According to r2SCAN+rVV10, SiMe4 adsorbed on a free monolayer of h-BN (intact molecule, surface coverage 0.74 nm^-2) has a net Bader charge on the adsorbate of 0.00 e and a vacuum level shift on adsorption of 0.01 eV.